When ordered Mg0.5Cd0.25Zn0.25O (space group #121) is calculated with r²SCAN (remark: signs depend on the cell's orientation), the Pockels coefficient (r41) is -2.32 pm/V and the Pockels coefficient (r63) is -2.12 pm/V. We ran r²SCAN on Cu2B2Se3S (space group C2) (remark: signs depend on the cell's orientation) and found that its Pockels coefficient (r41) is -0.18 pm/V and its Pockels coefficient (r22) is 0.15 pm/V. When SrSe3 (space group P-421m) is calculated with r2SCAN and r2SCAN+rVV10 (remark: signs depend on the cell's orientation), the Pockels coefficient (r63) is 1.69 pm/V and the Pockels coefficient (r41) is 0.49 pm/V. When MgCd2Te3 (space group Cc) is calculated with r2SCAN and r2SCAN+rVV10 (remark: signs depend on the cell's orientation), the Pockels coefficient (r33) is 5.15 pm/V, the Pockels coefficient (r21) is 3.57 pm/V, the Pockels coefficient (r62) is 3.50 pm/V, the Pockels coefficient (r11) is -3.40 pm/V, the Pockels coefficient (r23) is -2.50 pm/V and the Pockels coefficient (r42) is -2.46 pm/V. When Ba2ScGaS5 (space group #36) is calculated with r2SCAN and r2SCAN+rVV10 (remark: signs depend on the cell's orientation), the Pockels coefficient (r42) is -1.65 pm/V, the Pockels coefficient (r23) is -1.60 pm/V, the Pockels coefficient (r13) is 1.41 pm/V, the Pockels coefficient (r33) is -1.24 pm/V and the Pockels coefficient (r51) is 1.19 pm/V. We ran r2SCAN and r2SCAN+rVV10 on NH4NaPO3F·H2O (space group #7) (remark: signs depend on the cell's orientation) and found that its Pockels coefficient (r42) is -1.21 pm/V, its Pockels coefficient (r33) is 1.13 pm/V, its Pockels coefficient (r23) is -1.12 pm/V, its Pockels coefficient (r11) is -0.92 pm/V, its Pockels coefficient (r31) is -0.74 pm/V and its Pockels coefficient (r21) is 0.49 pm/V. We ran r2SCAN and r2SCAN+rVV10 on SiTe (space group Cm) (remark: signs depend on the cell's orientation) and found that its Pockels coefficient (r21) is -3.48 pm/V, its Pockels coefficient (r62) is -2.09 pm/V, its Pockels coefficient (r23) is 0.95 pm/V and its Pockels coefficient (r42) is -0.09 pm/V. We ran r²SCAN on SrMg2Al2N4 (space group Cm) (remark: signs depend on the cell's orientation) and found that its Pockels coefficient (r33) is 0.68 pm/V, its Pockels coefficient (r13) is 0.56 pm/V, its Pockels coefficient (r23) is 0.32 pm/V and its Pockels coefficient (r42) is 0.07 pm/V.